DFT results

DFT-LDA predicts that trigonal Mo₃ReS₅Se₃ in P3m1 (-0.8% equibiaxial strain in (0001)) has a DOS near EF (about ±0.4 eV) of 0.256 states/eV per atom. rev-vdW-DF2 gives Ga3B3N4P2 in P3m1 (at 4.5 GPa) a DOS near EF (about ±0.4 eV) of 0.268 states/eV per atom. MS2 gives monoclinic Ta₃Nb₄C₇ in C2/m a DOS near EF (about ±0.4 eV) of 0.320 states/eV per atom. DFT (PBE) predicts that trigonal TiCrAlC in P-3m1 (P3m1 configuration, 17% heteroatomic pairs) has a DOS near EF (about ±0.4 eV) of 0.692 states/eV per atom. DFT (PBE) gives orthorhombic SnW₂O₈ in Cmmm a DOS near EF (about ±0.4 eV) of 0.144 states/eV per atom. PBE+D3(BJ) gives orthorhombic AgCuAs₂S₂ in Pmn2₁ (uniaxial strain ∥ [100]: -0.5%) a DOS near EF (about ±0.4 eV) of 0.085 states/eV per atom. DFT (PBE) predicts that hexagonal Ti₆AlSiC₄ in P-6m2 (+3% equibiaxial strain in (0001)) (remark: doubtful: the average over energy may be far from the value at the Fermi level itself, and can even change the other way) has a DOS near EF (about ±0.4 eV) of 0.323 states/eV per atom. DFT (PBEsol) predicts that cubic CoSe2 in Pa-3 has a DOS near EF (about ±0.4 eV) of 0.715 states/eV per atom. DFT (PBEsol) gives monoclinic Zr₄Nb₂CN₅ in Pm (-2% equibiaxial strain in (100)) a DOS near EF (about ±0.4 eV) of 0.331 states/eV per atom, a total energy per atom referenced to zero strain of 15.74 meV per atom and a mean in-plane normal stress in the tension-positive convention of -10.95 GPa. r2SCAN meta-GGA predicts that triclinic TaNb₂WO₈ in P-1 (-3% [010] uniaxial strain, lateral dimensions fixed) has a DOS near EF (about ±0.4 eV) of 0.386 states/eV per atom and a uniaxial stress σ (positive in tension) of -13.93 GPa. r2SCAN meta-GGA predicts that TaCo3 in R-3m has a DOS near EF (about ±0.4 eV) of 0.872 states/eV per atom. optB88-vdW gives rhombohedral ordered GeBi₂Se₁.₅Te₂.₅ in R3m a DOS near EF (about ±0.4 eV) of 0.399 states/eV per atom. optB88-vdW predicts that orthorhombic ordered VW₀.₅Mo₀.₅S₄ in Pmm2 (remark: doubtful) has a DOS near EF (about ±0.4 eV) of 0.466 states/eV per atom. DFT (PBE) gives orthorhombic NbTi₃O₈ in C222 (remark: doubtful) a DOS near EF (about ±0.4 eV) of 0.349 states/eV per atom and a near-EF spin polarization of 22.75 %. rev-vdW-DF2 predicts that FeZnTe2 in P-4m2 (+2.4% uniaxial strain along [110]) (remark: doubtful) has a DOS near EF (about ±0.4 eV) of 0.805 states/eV per atom. GFN1-xTB (tight binding) predicts that orthorhombic Mo₃ReS₈ in Pmm2 (+1.6% equibiaxial strain in (010)) (remark: doubtful: it relaxed to a cell whose proportions differ from the given one's by over 8%) has a DOS near EF (about ±0.4 eV) of 0.282 states/eV per atom, a total energy per atom referenced to zero strain of 4.947 meV per atom and a mean in-plane normal stress in the tension-positive convention of 2.758 GPa. r2SCAN meta-GGA gives trigonal Pt₂CdSe₃ in P-3m1 a DOS near EF (about ±0.4 eV) of 0.139 states/eV per atom. LAK predicts that orthorhombic NiCu in Amm2 (remark: doubtful) has a DOS near EF (about ±0.4 eV) of 0.850 states/eV per atom. DFT-LDA gives cubic Fe₃S₄ in Fd-3m a DOS near EF (about ±0.4 eV) of 1.015 states/eV per atom, a near-EF spin polarization of -32.12 % and a maximum atom-resolved spin moment of 1.201 μB. Experimentally, MnS2 (pyrite, Pa-3) has an ordered moment of 5 μB (for Mn). DFT-LDA predicts that cubic MnS₂ in Pa-3 (collinear AFM, moments changing sign from one (001) plane to the next) has a DOS near EF (about ±0.4 eV) of 0.796 states/eV per atom, a maximum atom-resolved spin moment of 1.249 μB and a ΔE vs. FM start of 19.46 meV per Mn atom. MS2 predicts that orthorhombic Fe₂Ga in Cmmm has a DOS near EF (about ±0.4 eV) of 0.517 states/eV per atom and a maximum atom-resolved spin moment of 2.229 μB. DFT (PBEsol) gives tetragonal MoGeSi in P4mm a DOS near EF (about ±0.4 eV) of 0.170 states/eV per atom. DFT (PBEsol) gives ZrMnSi in Pnma (no spin) (remark: doubtful) a DOS near EF (about ±0.4 eV) of 1.002 states/eV per atom. r2SCAN+D3(BJ) predicts that rhombohedral As₈Te₉ in R-3m has a DOS near EF (about ±0.4 eV) of 0.155 states/eV per atom. DFT (PBEsol) gives trigonal Ti₂HfCN₂ in P3m1 (uniaxial strain ∥ [0001]: +3%) a DOS near EF (about ±0.4 eV) of 0.350 states/eV per atom. r2SCAN meta-GGA predicts that orthorhombic ReTiMo₂Te₈ in Pmm2 (under +2.25% shear between [100] and [010]) has a DOS near EF (about ±0.4 eV) of 0.518 states/eV per atom. DFT (PBEsol) gives tetragonal RuCoAl₂ in P4mm a DOS near EF (about ±0.4 eV) of 0.602 states/eV per atom. optB88-vdW predicts that monoclinic WZrTe₄ in P2₁/m has a DOS near EF (about ±0.4 eV) of 0.379 states/eV per atom. DFT (PBEsol) predicts that orthorhombic CoPt₃Ni₂Cu₆ in Pmm2 (-2.4% equibiaxial strain in (100)) has a DOS near EF (about ±0.4 eV) of 0.833 states/eV per atom, a near-EF spin polarization of -23.76 %, a maximum atom-resolved spin moment of 1.582 μB and a mean in-plane normal stress in the tension-positive convention of -6.506 GPa. r2SCAN meta-GGA gives monoclinic Nb₂CN in Pm (-3% equibiaxial strain in (100)) a DOS near EF (about ±0.4 eV) of 0.357 states/eV per atom, a total energy per atom referenced to zero strain of 36.84 meV per atom and a mean in-plane normal stress in the tension-positive convention of -18.48 GPa. DFT (PBE) predicts that trigonal VHfTaC₃ in P-3m1 (+1.6% [0001] uniaxial strain, lateral dimensions fixed) has a DOS near EF (about ±0.4 eV) of 0.358 states/eV per atom, a total energy per atom referenced to zero strain of 4.020 meV per atom and a uniaxial stress σ (positive in tension) of 7.966 GPa. DFT-LDA predicts that monoclinic ordered NbW₀.₅Mo₀.₅S₄ in Cm (-4.5% [001] uniaxial strain, lateral dimensions fixed) (remark: doubtful) has a DOS near EF (about ±0.4 eV) of 0.453 states/eV per atom.